1. GaN(10$\bar{1}$0) slab with 6.1 HBr per nm² adsorbed on its originally bare surface, 0.99 nm² cell: r²SCAN+rVV10 q_Br from Bader charge analysis, averaged over added Br with 1 Ga in the first coordination shell -0.54 e, average Br-Ga distance for added Br with 1 bonded Ga neighbors 2.314 Å
2. ZrN(100) + 2.4 Br/nm² (adsorbed on the bare surface), 0.84 nm² cell: r²SCAN+rVV10 q_Br from Bader charge analysis, averaged over added Br with 1 Zr in the first coordination shell -0.70 e, average Br-Zr distance for added Br with 1 bonded Zr neighbors 2.618 Å
3. fluorinated MgO(111) holding 13.1 bridging F and 4.4 adsorbed HF, both per nm², 0.92 nm² cell: r²SCAN+rVV10 (remark: a rebuilt layer, which a real surface needn't reach) mean q$_{Bader}$ of added F (bound to 4 Mg, at least one of them > 0.6 Å above the F) -0.93 e, average distance between added F and its bonded Mg neighbors (4 in all, at least one more than 0.6 Å above it) 2.069 Å
4. diamond(111), with one H on each top C atom, after adsorbing 2.3 HF per nm², 0.88 nm² cell: r²SCAN+rVV10 (remark: a rebuilt layer, which a real surface needn't reach) q_F from Bader charge analysis, averaged over added F with 1 C in the first coordination shell -0.66 e, average F-C distance for added F with 1 bonded C neighbors 1.497 Å
5. initially bare HfN(100), after adsorbing 2.5 F per nm², 0.81 nm² cell: r²SCAN+rVV10 q_F from Bader charge analysis, averaged over added F with 1 Hf in the first coordination shell -0.75 e, average F-Hf distance for added F with 1 bonded Hf neighbors 1.936 Å
6. originally adsorbate-free (001) facet of anatase TiO$_{2}$ after an uptake of 0.8 HCl per nm², 1.28 nm² cell: r²SCAN+rVV10 (remark: a rebuilt layer, which a real surface needn't reach; the starting surface has a lower form) q_Cl from Bader charge analysis, averaged over added Cl with 1 Ti in the first coordination shell -0.61 e, average Cl-Ti distance for added Cl with 1 bonded Ti neighbors 2.290 Å
7. 4H-SiC(11$\bar{2}$0) with 0.9 S per nm² adsorbed onto the initially bare surface, 1.07 nm² cell: r²SCAN+rVV10 mean Bader charge of added S bonded to 1 C and 1 Si -0.48 e, mean S–Si distance for added S bonded to 1 C and 1 Si 2.391 Å, avg. S–C bond length, added S coordinated by 1 C and 1 Si atoms 1.829 Å
8. HBr/β-Si$_{3}$N$_{4}$(10$\bar{1}$0) (0.8 molecules nm⁻² adsorbed on the clean surface), 1.32 nm² cell: r²SCAN+rVV10 (remark: a rebuilt layer, which a real surface needn't reach) q_Br from Bader charge analysis, averaged over added Br with 1 Si in the first coordination shell -0.73 e, average Br-Si distance for added Br with 1 bonded Si neighbors 2.204 Å
9. initially bare α-MoO3(010), after replacing 5.4 O per nm² by S, 1.29 nm² cell: r²SCAN+rVV10 (remark: the slab may be too thin) q_S from Bader charge analysis, averaged over added S with 1 Mo in the first coordination shell -0.41 e, average S-Mo distance for added S with 1 bonded Mo neighbors 2.111 Å
10. ruthenium (10$\bar{1}$0) surface, bare before adsorption, with 8.7 × 10¹⁴ H atoms/cm² adsorbed, 0.92 nm² cell: r²SCAN+rVV10 (remark: its electronic state is in doubt; r2SCAN+rVV10's magnetism here may be an artefact) q_H from Bader charge analysis, averaged over added H with 2 Ru in the first coordination shell -0.25 e, average H-Ru distance for added H with 2 bonded Ru neighbors 1.803 Å
11. reconstructed fluorinated monoclinic HfO$_{2}$($\bar{1}$11) surface bearing F, after adsorption of 0.8 HF/nm², 1.31 nm² cell: r²SCAN+rVV10 (remark: a rebuilt layer, which a real surface needn't reach) q_H from Bader charge analysis, averaged over added H with 1 F in the first coordination shell 0.77 e, average H-F distance for added H with 1 bonded F neighbors 0.999 Å
12. gold (111) surface, bare before adsorption, with 3.4 × 10¹⁴ F atoms/cm² adsorbed, 0.87 nm² cell: r²SCAN+rVV10 average Bader charge of added F at an fcc hollow site, bonded to 3 Au -0.64 e, average bond distance r(F–Au) at the fcc adsorption site (added F coordinated by 3 Au) 2.342 Å
13. H-terminated Ge(111) surface, one H atop each top Ge atom, after F substitution of 0.8 H nm⁻², 1.25 nm² cell: r²SCAN+rVV10 q_F from Bader charge analysis, averaged over added F with 1 Ge in the first coordination shell -0.73 e, average F-Ge distance for added F with 1 bonded Ge neighbors 1.767 Å
14. AlN(0001), with three F for every four top Al atoms, after adsorbing 2.0 HF per nm², 1.00 nm² cell: r²SCAN+rVV10 (remark: a rebuilt layer, which a real surface needn't reach; the polar slab has an unscreened field) q_F from Bader charge analysis, averaged over added F with 1 Al in the first coordination shell -0.88 e, average F-Al distance for added F with 1 bonded Al neighbors 1.655 Å
15. NbN(100) + 7.7 H/nm² (adsorbed on the bare surface), 0.78 nm² cell: r²SCAN+rVV10 (remark: a rebuilt layer, which a real surface needn't reach) q_H from Bader charge analysis, averaged over added H with 1 N in the first coordination shell 0.40 e, average H-N distance for added H with 1 bonded N neighbors 1.020 Å
16. niobium (110) surface, bare before adsorption, with 19.6 × 10¹⁴ F atoms/cm² adsorbed, 0.92 nm² cell: r²SCAN+rVV10 (remark: a rebuilt layer, which a real surface needn't reach) q_F from Bader charge analysis, averaged over added F with 3 Nb in the first coordination shell -0.74 e, average F-Nb distance for added F with 3 bonded Nb neighbors 2.212 Å
17. silver (111) surface, bare before adsorption, with 3.5 × 10¹⁴ F atoms/cm² adsorbed, 0.86 nm² cell: r²SCAN+rVV10 average Bader charge of added F at an fcc hollow site, bonded to 3 Ag -0.71 e, average bond distance r(F–Ag) at the fcc adsorption site (added F coordinated by 3 Ag) 2.284 Å